Simulation summary

crystal, space group, case, method, remark, strain perpendicular to the (0001) plane [%]
Bi2Pt2SrZr, R3m, (0001) plane strained biaxially by +1.5%, PBEsol, -, -1.740
GaGe2SbTe5, P3m1, (0001) plane strained biaxially by +1.2%, rev-vdW-DF2, -, -1.428
Al2As3In, P3m1, (0001) plane strained biaxially by -3%, r2SCAN, -, 1.609
SeTeW, P63mc, (0001) plane strained biaxially by -2.25%, PBE+D3(BJ), -, 0.947
LuO3Y, P3m1, (0001) plane strained biaxially by +1.5%, PBE, -, -1.601
MoS3SeW, P3m1, (0001) plane strained biaxially by +1.2%, r²SCAN+D3(BJ), -, -0.446
Cd3Cu2MgO6, P3m1, (0001) plane strained biaxially by +0.8%, r2SCAN, -, -0.917
S8Sn3Zr, R-3m, (0001) plane strained biaxially by +1.5%, PBE, -, -0.685
BaHfN2, R3m, (0001) plane strained biaxially by +1.2%, PBEsol, -, -0.635
Al2FeO6Ru, R3, (0001) plane strained biaxially by +2.25%, PBEsol, doubtful, -1.959
MoS3SeTa, P3m1, (0001) plane strained biaxially by +1.6%, rev-vdW-DF2, -, -0.617
Li2O6SbTa, R3, (0001) plane strained biaxially by +1%, LDA, -, -0.684